Computed values

r2SCAN predicts that a (10-10) slab of Ta₆MoN₇ (No. 174) has a surface energy per unit area of 2.8 J m⁻².